Formula	Space group	Case	Theory	Result
CuAu-I InAlAs<sub>2</sub>	-	As antisite on the Al site (As<sub>Al</sub>)	HSE	(+/2+) thermodynamic transition level above the valence band edge 0.39 eV; (+/2+) thermodynamic transition level below the conduction band edge 1.14 eV; (0/+) thermodynamic transition level above the valence band edge 0.79 eV; (0/+) thermodynamic transition level below the conduction band edge 0.74 eV
M-type LuTaO4	C2/c	O vacancy, site 8f at 0.25 0.47 0.22	r2SCAN with HSE06 band edges	(2−/−) thermodynamic transition level above the valence band edge 5.59 eV; (2−/−) thermodynamic transition level below the conduction band edge 0.13 eV
HfSiO4	I41/amd	La on Hf's site next to interstitial H	HSE	(+/2+) thermodynamic transition level above the valence band edge 0.20 eV; (+/2+) thermodynamic transition level below the conduction band edge 7.04 eV; (0/+) thermodynamic transition level above the valence band edge 0.27 eV; (0/+) thermodynamic transition level below the conduction band edge 6.97 eV; (2−/0) thermodynamic transition level above the valence band edge 5.03 eV; (2−/0) thermodynamic transition level below the conduction band edge 2.21 eV
Sr<sub>3</sub>Ta<sub>6</sub>Si<sub>4</sub>O<sub>26</sub>	P-62m	H in an interstitial position (H<sub>i</sub>)	HSE	(−/+) thermodynamic transition level above the valence band edge 4.41 eV; (−/+) thermodynamic transition level below the conduction band edge 0.30 eV